DFT results

Crystal, Space group, Method, Result
Ca-Mg-In compound Ca2MgIn6, P6/mmm, r2SCAN meta-GGA, NN In–In separation 2.88 angstrom; NN Mg–In separation 3.38 angstrom; NN Ca–In separation 3.42 angstrom
calcium zinc silicide (CaZnSi), Pnma, r2SCAN meta-GGA, NN Zn–Si separation 2.53 angstrom; NN Ca–Zn separation 3.00 angstrom
KCuP2O6, C2/c, r2SCAN meta-GGA, NN P–O separation 1.48 angstrom; NN Cu–O separation 1.85 angstrom; NN K–O separation 2.76 angstrom
Mg6ZnGa2, Immm, r2SCAN meta-GGA, NN Mg–Ga separation 2.79 angstrom; NN Mg–Zn separation 2.79 angstrom
potassium thallium indium fluoride (KTl2In3F12), R-3m, r2SCAN meta-GGA, NN In–F separation 2.02 angstrom; NN Tl–F separation 2.54 angstrom; NN K–F separation 2.86 angstrom
V-W-Mo compound V4W5Mo2, C2/m, r2SCAN meta-GGA, NN V–V separation 2.61 angstrom; NN V–W separation 2.66 angstrom; NN W–Mo separation 2.67 angstrom
Pt-In compound Pt5In, C2/m, r2SCAN meta-GGA, NN Pt–Pt separation 2.80 angstrom; NN Pt–In separation 2.82 angstrom
zirconium nickel arsenide (Zr6NiAs2), P-62m, r2SCAN meta-GGA, NN Zr–Ni separation 2.59 angstrom; NN Zr–As separation 2.87 angstrom
sodium lead indium bromide (Na2PbInBr5), Cmc21, r2SCAN+rVV10, NN Na–Br separation 2.83 angstrom; NN Pb–Br separation 2.91 angstrom; NN In–Br separation 3.04 angstrom
C15H20O3, Cc, r2SCAN+rVV10, NN C–H separation 1.08 angstrom; NN C–O separation 1.21 angstrom; NN C–C separation 1.33 angstrom
titanium copper silicide (TiCuSi2), I4/mmm, r2SCAN meta-GGA, NN Cu–Si separation 2.38 angstrom; NN Si–Si separation 2.55 angstrom; NN Ti–Si separation 2.63 angstrom
Cs2NiBrCl6, I4/mmm, r2SCAN+U+rVV10, NN Ni–Cl separation 2.22 angstrom; NN Br–Cl separation 2.38 angstrom; NN Cs–Cl separation 3.72 angstrom
Sr-Y-Rh compound SrYRh2, P4/mmm, r2SCAN meta-GGA, NN Y–Rh separation 2.90 angstrom; NN Sr–Rh separation 3.18 angstrom
Ca-Ag-Ga-Al compound Ca2AgGa4Al3, P-4m2, r2SCAN meta-GGA, NN Ga–Al separation 2.49 angstrom; NN Ag–Ga separation 2.63 angstrom; NN Ca–Ga separation 3.24 angstrom
Sc-Mg-Rh-Au compound Sc5Mg2Rh2Au, P4/mbm, r2SCAN meta-GGA, NN Sc–Rh separation 2.61 angstrom; NN Sc–Au separation 2.92 angstrom; NN Mg–Rh separation 3.04 angstrom
Ca-Ag-In compound Ca3Ag2In, P4/mmm, r2SCAN meta-GGA, NN Ca–Ag separation 3.19 angstrom; NN Ca–In separation 3.33 angstrom
La-Sc-Ag compound LaSc2Ag2, P4/mbm, r2SCAN meta-GGA, NN Ag–Ag separation 2.90 angstrom; NN Sc–Ag separation 2.95 angstrom; NN La–Ag separation 3.23 angstrom
rubidium neptunium plutonium sulfide (Rb4Np3PuS8), R-3m, r2SCAN+rVV10, NN Np–S separation 2.83 angstrom; NN Pu–S separation 2.83 angstrom; NN Rb–S separation 3.33 angstrom
palladium platinum antimonide (Pd2Pt8Sb), C2/m, r2SCAN meta-GGA, NN Pd–Pt separation 2.75 angstrom; NN Pt–Pt separation 2.75 angstrom; NN Pt–Sb separation 2.76 angstrom
Ba2As6O11, P1, r2SCAN meta-GGA, NN As–O separation 1.68 angstrom; NN Ba–O separation 2.71 angstrom
zirconium zinc germanide (ZrZnGe), Pnma, r2SCAN meta-GGA, NN Zn–Ge separation 2.50 angstrom; NN Zr–Ge separation 2.82 angstrom
GeRuTe, P21/c, r2SCAN meta-GGA, NN Ge–Ru separation 2.47 angstrom; NN Ru–Te separation 2.61 angstrom
calcium lanthanum molybdenum oxide (CaLaMo2O6), Pm, r2SCAN+U, NN Mo–O separation 2.00 angstrom; NN Ca–O separation 2.33 angstrom; NN La–O separation 2.35 angstrom
sodium lithium lead oxide (Na3LiPb2O6), C2/m, r2SCAN meta-GGA, NN Pb–O separation 2.20 angstrom; NN Li–O separation 2.28 angstrom; NN Na–O separation 2.37 angstrom
rubidium sodium lead chloride (RbNaPbCl6), P312, r2SCAN+rVV10, NN Pb–Cl separation 2.55 angstrom; NN Na–Cl separation 2.76 angstrom; NN Rb–Cl separation 3.24 angstrom
Ti-Co-Ni-Cu compound TiCoNiCu, Pmmm, r2SCAN meta-GGA, NN Ni–Cu separation 2.47 angstrom; NN Ti–Co separation 2.47 angstrom
C9H18ClN, P21, r2SCAN+rVV10, NN H–N separation 1.06 angstrom; NN C–H separation 1.09 angstrom; NN C–C separation 1.52 angstrom; NN H–Cl separation 2.01 angstrom
Rb5TlCl6, C2/m, r2SCAN+rVV10, NN Tl–Cl separation 3.23 angstrom; NN Rb–Cl separation 3.25 angstrom
Ni-Zn compound Ni2Zn, P2/m, r2SCAN meta-GGA, NN Ni–Ni separation 2.47 angstrom; NN Ni–Zn separation 2.47 angstrom
Sc-Mg-Ir-Pd compound ScMgIrPd, P4mm, r2SCAN meta-GGA, NN Sc–Ir separation 2.72 angstrom; NN Mg–Ir separation 2.74 angstrom; NN Mg–Pd separation 2.75 angstrom
Sr3VSi2O8, P-3m1, r2SCAN+U, NN Si–O separation 1.59 angstrom; NN V–O separation 2.12 angstrom; NN Sr–O separation 2.31 angstrom
manganese iron tin nitride (Mn2FeSnN), P4/mmm, r2SCAN meta-GGA, NN Fe–N separation 1.94 angstrom; NN Mn–N separation 2.06 angstrom; NN Mn–Sn separation 2.83 angstrom